## monoclinic MgPbZr2S6 [Pm], tantalum-for-zirconium substitution, on 1 of 6 sublattice sites
r²SCAN results
remark: doubtful
substitution energy: 2.38 eV